{"compound": "Sc5Co2Ge", "space_group": "I4/mcm", "method": "r2SCAN", "field gradient Vzz (Co) [×10²¹ V/m²]": 4.27, "field gradient's asymmetry (Co)": 0.36, "quadrupole coupling size (Co) [MHz]": 43.4, "highest NQR line (Co) [MHz]": 9.18, "field gradient Vzz (Ge) [×10²¹ V/m²]": 4.10, "field gradient's asymmetry (Ge)": 0.14}
{"compound": "EuFeTeO6", "space_group": "P-31c", "method": "r2SCAN+U", "electron mass (in the ab plane) [m_e]": 14, "electron mass (along c) [m_e]": 9.7}
{"compound": "SrCaRh₂Zn", "space_group": "Imm2, no. 44", "method": "r2SCAN", "quadrupole coupling size (Zn) [MHz]": 26.4, "highest NQR line (Zn) [MHz]": 7.56}
{"compound": "Sr11CaSb9", "space_group": "Iba2", "method": "r2SCAN+rVV10", "volume [Å³ per atom]": 34.8}
{"compound": "Yb₂GaPO₆", "space_group": "I4/m, no. 87", "method": "r2SCAN", "electrons per atom (filled shells, Ga 4p)": 0.7, "band centre from the Fermi level (filled shells, Ga 4p) [eV]": -8.90, "electrons per atom (filled shells, P 3p)": 1.0, "band centre from the Fermi level (filled shells, P 3p) [eV]": -10.30, "electrons per atom (filled shells, O 2p)": 4.7, "band centre from the Fermi level (filled shells, O 2p) [eV]": -6.81}
{"compound": "TlPbTiBr₆", "space_group": "P1, no. 1", "method": "HSE06", "calculated least direct gap [eV]": 2.49, "calculated band gap with spin-orbit coupling [eV]": 2.44}
{"compound": "Ti₂MoTc₃", "space_group": "P4/mmm, no. 123", "method": "r2SCAN", "permittivity at 633 nm (ε1)": -2.5, "permittivity at 633 nm (ε2)": 33}
{"compound": "Ba₂PdPaS₅", "space_group": "Cmc2₁, no. 36", "method": "r2SCAN+rVV10", "plasma frequency [eV]": 1.65, "rms Fermi velocity [×10⁵ m/s]": 3.24, "resistivity times mean free path [×10⁻¹⁶ Ω m²]": 58.8, "lowest plasma frequency [eV]": 0.13, "highest plasma frequency [eV]": 2.55, "resistivity times mean free path along best axis [×10⁻¹⁶ Ω m²]": 25.1}
{"compound": "Ca₆Ag₂S", "space_group": "P2₁/c, no. 14", "method": "r2SCAN", "mean Bader basin volume (Ca) [Å³]": 20.0, "mean Bader basin volume (Ag) [Å³]": 65.0, "mean Bader basin volume (S) [Å³]": 33.8}
{"compound": "C₁₂H₁₄CdCl₄N₂", "space_group": "P2₁/c, no. 14", "method": "r2SCAN+rVV10", "energy of formation [eV per atom]": -0.31}
{"compound": "CeScO₃Cl", "space_group": "C2/m, no. 12", "method": "r2SCAN", "energy of formation [eV per atom]": -3.46}
{"compound": "CsLiTiCl₆", "space_group": "P312, no. 149", "method": "r2SCAN+rVV10 shifted to the HSE06 gap", "refractive index at long wavelengths": 1.79, "electronic permittivity": 3.19, "refractive index at 589 nm": 1.86, "birefringence at long wavelengths": 0.005, "birefringence at 589 nm": 0.013, "Abbe number": 14}
{"compound": "RbPbScF₆", "space_group": "Imma, no. 74", "method": "HSE06", "calculated band gap [eV]": 5.51}
{"compound": "K₃Sr₂RuO₆", "space_group": "C2/m, no. 12", "method": "r2SCAN shifted to the HSE06 gap", "onset of direct absorption at 1 per μm [eV]": 3.15, "calculated onset above band gap [eV]": 0.09, "onset of direct absorption at 10 per μm [eV]": 3.23, "direct absorption at 589 nm [per μm]": 0.00, "efficiency of an ideal solar cell 0.5 μm thick by direct absorption [%]": 1.9}
{"compound": "CsBaMoF₆", "space_group": "Imma, no. 74", "method": "r2SCAN+U", "distance to the next valence band of its spin [eV]": 0.00, "distance to the valence top of the other spin [eV]": 2.27}
{"compound": "ThAl2", "space_group": "Fd-3m", "method": "r2SCAN", "states at the Fermi level per eV per atom of its element (Th 6d)": 1.26, "states at the Fermi level per eV per atom of its element (Th 5f)": 0.51, "states at the Fermi level per eV per atom of its element (Al 3p)": 0.26}